formula  system  method  remark  result
low quartz SiO2(10-10) with 7.6 vicinal silanols per square nanometre  etch step (*O)3Si(OH) + HCl(g) → (*O)2SiCl(OH) + *OH (HCl breaking the Si-O back bond), A_cell = 1.31 nm²  transition-state theory on r2SCAN+rVV10  this method missed its lab check on barriers  log10 of the elementary-step rate per free surface site in s⁻¹ from the gas at p = 1 Torr and T = 25 °C -28.0; log10 of the elementary-step rate per free surface site in s⁻¹ from the gas at p = 1 Torr and T = 250 °C -15.0; log10 of the elementary-step rate per free surface site in s⁻¹ from the gas at p = 1 Torr and T = 600 °C -8.0; log10 k (k in s⁻¹, reaction from the adsorbed state, 25 °C) -24.3; log10 k (k in s⁻¹, reaction from the adsorbed state, 250 °C) -8.6; log10 k (k in s⁻¹, reaction from the adsorbed state, 600 °C) -0.2
hydroxylated α-Al2O3(0001) with 15.3 bridging OH/nm²  reaction O-AlMe(OiPr)* + H2O2 → O-Al(OMe)(OiPr)* + H2O (oxidant's insertion; following O-H* + AlMe2(OiPr) → O-AlMe(OiPr)* + CH4; the grafted Al is bonded to one O and one OH of the surface), in-plane supercell area 1.37 nm²  transition-state theory on RPBE//r2SCAN+rVV10  not checked against measurements  common logarithm of the barrier-crossing frequency per free site, in s⁻¹, from the gas at 1 Torr and 200 °C -1.8; common logarithm of the barrier-crossing frequency per free site, in s⁻¹, from the gas at 1 Torr and 300 °C -1.3; common logarithm of the barrier-crossing frequency per free site, in s⁻¹, from the gas at 1 Torr and 400 °C -0.9; log10 of the surface reaction rate constant in s⁻¹, starting from the adsorbed state, at 100 °C 5.2; log10 of the surface reaction rate constant in s⁻¹, starting from the adsorbed state, at 200 °C 6.7; log10 of the surface reaction rate constant in s⁻¹, starting from the adsorbed state, at 300 °C 7.8
Ge(111) surface with each topmost Ge atom bonded to one H atom  etch step (*Ge)2GeCl2 + HCl(g) → (*Ge)GeCl3 + *GeH (HCl breaking the Ge-Ge back bond; once the site has reacted with 1 HCl), A_cell = 1.25 nm²  transition-state theory on r2SCAN+rVV10  this method missed its lab check on barriers  log10 of the elementary-step rate per free surface site in s⁻¹ from the gas at p = 1 Torr and T = 25 °C -20.9; log10 of the elementary-step rate per free surface site in s⁻¹ from the gas at p = 1 Torr and T = 250 °C -10.5; log10 of the elementary-step rate per free surface site in s⁻¹ from the gas at p = 1 Torr and T = 600 °C -4.8; log10 k (k in s⁻¹, reaction from the adsorbed state, 25 °C) -15.4; log10 k (k in s⁻¹, reaction from the adsorbed state, 250 °C) -3.5
Si(111), with one Cl on each top Si atom  etch step (*Si)3SiCl + H2O(g) → (*Si)3Si(OH) + HCl(g) (H2O replacing Cl), 1.15 nm² cell  transition-state theory on r2SCAN+rVV10  this method missed its lab check on barriers  log10 of the elementary-step rate per free surface site in s⁻¹ from the gas at p = 1 Torr and T = 25 °C -14.6; log10 of the elementary-step rate per free surface site in s⁻¹ from the gas at p = 1 Torr and T = 250 °C -7.7; log10 of the elementary-step rate per free surface site in s⁻¹ from the gas at p = 1 Torr and T = 600 °C -4.0; log10 k (k in s⁻¹, reaction from the adsorbed state, 25 °C) -8.0